RhSbSe₄, P_Se center (next to 1 Rh and 2 Sb) in a sheet, 1 of 24 replaced by WC -> ionization potential (IP) 5.50 eV
HFeO₂ (P1), neutral Oᵢ center, supercell size: 32 atoms by HSE -> theoretical largest spacing between adjacent energy levels near the Fermi level 3.335 eV, theoretical energy gap between occupied and unoccupied states 3.335 eV, net spin magnetic moment per cell 0.000 μ_B, largest local spin magnetic moment μ_spin 4.110 μ_B
Cd₂ZnTe₃ (cadmium zinc telluride) (Cc), (010) facet, 6.7 Å thick by PET-OMat-S+D3(BJ) (machine-learned potential) -> surface energy γ 0.41 J/m²
Hg3STe2 (C2), Sb substituting for Te, 1 in 8 by r2SCAN+D4 -> ΔE_sub 0.98 eV
V-W-Mn compound V₆WMn (P4/mmm) by r²SCAN -> cell parameter a 4.191 Å, lattice parameter c 5.981 Å, ρ 8.604 g/cm³, nearest-neighbor distance averaged over all atoms 2.557 Å, mean W–neighbor distance (8 nearest neighbors) 2.610 Å
CaTi2InGa3 (Fmm2) by PET-OMat-S (machine-learned potential) -> bulk elastic modulus 70 GPa
Pd₄SeS₇ (P3m1) by r2SCAN+D3(BJ) -> formation energy per atom -0.32 eV/atom
Ag₂CdSiS₃Se (Cm), (010) facet, 11.7 Å thick by WC -> E_vac − E_CBM 4.40 eV
Mg-Ga compound Mg₃Ga (Pm-3m), (311) facet, 11.7 Å thick by optB86b-vdW -> WF 3.76 eV
SiGeBi₆O₁₄ (C2) by SevenNet-l3i5 (machine-learned potential) -> bulk elastic modulus 125 GPa
PuRh3 (Pm-3m), (111) surface, 6.8 Å film by r²SCAN -> WF 3.93 eV
YNi2Zn4 (P42/mnm) by r²SCAN -> density of electronic states g(E) within roughly 0.4 eV on either side of the Fermi level 0.411 states/eV per atom
Cs₅AuAs₂ (cesium gold arsenide) (R-3m), (11-20) facet, 12.3 Å thick by GGA-PBEsol -> E_vac − E_CBM 1.58 eV
Mg2Sc6O (Fm-3m), Ni substituting for Mg, 1 in 8 by r2SCAN-L -> density of electronic states g(E) within roughly 0.4 eV on either side of the Fermi level 1.109 states/eV per atom
Sc₂AsTe (R-3m) by HSE -> density of electronic states g(E) within roughly 0.2 eV on either side of the Fermi level 0.376 states/eV per atom, avg. Fermi velocity vF 5.776 10⁵ m/s
Ti-Co-Ir compound Ti₈Co₇Ir (I4/mmm) by PET-OMat-S (machine-learned potential) -> polycrystalline transverse sound velocity 2.925 km s⁻¹, elastic Debye temperature θD 408.9 K
TaSnSe₄ (tantalum tin selenide) (C2/m) by r2SCAN+D3(BJ)-ATM (remark: doubtful: the average over energy may be far from the value at the Fermi level itself, and can even change the other way) -> density of electronic states g(E) within roughly 0.4 eV on either side of the Fermi level 0.312 states/eV per atom
BaAu₃Ge (barium gold germanide) (I4mm), (100) facet, 9.5 Å thick by AM05 -> theoretical bandgap energy 0.00 eV
CsSrBiBr₆ (cesium strontium bismuth bromide) (P312), neutral V_Br center, 27-atom supercell, referenced to the pure elements by GGA-PBEsol -> ΔEf 2.74 eV
Sc-Pt-Zn compound ScPt₂Zn (P6₃/mmc), (11-20) facet, 10.6 Å thick by r²SCAN -> WF 4.41 eV
SnGe₂Si₂ (Imm2) by GGA-PBEsol -> density of electronic states g(E) within roughly 0.4 eV on either side of the Fermi level 0.062 states/eV per atom
Ta₂Si (tantalum silicide) (I4/mcm), Mg_Si center, Mg doping level: 25% by r²SCAN -> cell parameter a 6.244 Å, lattice parameter c 5.087 Å, doped-site bond distance d_avg, averaged over the 10 nearest neighbours 2.702 Å, volumetric strain based on volume per atom 3.228 %
orthorhombic KCNS, (010) facet, 6.6 Å thick by HSE06@PBE -> E_vac − E_CBM 1.41 eV
Be₂Zn₃Se₅ (beryllium zinc selenide) (R3m), (11-20) facet, 7.7 Å thick by GGA-PBEsol -> E_vac − E_CBM 3.44 eV